Calculated properties

According to DFT-r2SCAN, a-In₂O₃ with interstitial O (charge 0, as a peroxide ion, with O bonded to In at 2.13 Å, and O bonded to In at 2.11 Å, In at 2.17 Å) (remark: a learned potential made the glass) has a bond length d(O-O) of 1.485 Å, a maximum harmonic wavenumber ν̃_max of the defect atoms, host held fixed of 864 cm⁻¹ and a ⟨q_Bader⟩ of those O atoms of -0.71 e.
According to DFT-r2SCAN, (O₂)_i in a-InGaZnO₄ (3 K/ps quench) (charge -1, as a superoxide ion, with O bonded to Zn at 2.13 Å, In at 2.52 Å, and O bonded to In at 2.25 Å, In at 2.49 Å) (remark: a learned potential made the glass) has a bond length d(O-O) of 1.317 Å, a maximum harmonic wavenumber ν̃_max of the defect atoms, host held fixed of 1190 cm⁻¹ and a ⟨q_Bader⟩ of those O atoms of -0.41 e.